Computed values

[r²SCAN+rVV10] amorphous Zr2Al2O7, one N2 molecule, at one cell's bottleneck, in a ring of 3 Al, 2 Zr and 5 O atoms, centred 0.52 Å from the nearest atom of the undisturbed glass, closest contact N to O 2.16 Å (remark: a learned potential made the glass; bonds of the glass change; for the intact gas, which may also react with the glass): length of the hop over the barrier = 4.2 Å, largest net move of an atom of the glass in the hop over the barrier = 0.5 Å, barrier of that single hop from its shallower side (at coarser settings) = 1.36 eV, barrier of that single hop from its deeper side (at coarser settings) = 1.69 eV
[HSE06 hybrid DFT] C-type Dy2O3, Au interstitial defect (remark: a lower state may be missing; spin-orbit coupling matters here, and is left out; the carriers may be the host's own; less sure for a partly filled d or f shell; the host's gap may be too narrow; this method missed its lab check): transition level above valence band (+3/+1) = 1.16 eV, transition level below conduction band (+3/+1) = 4.30 eV, transition level above valence band (+1/-1) = 3.39 eV, transition level below conduction band (+1/-1) = 2.08 eV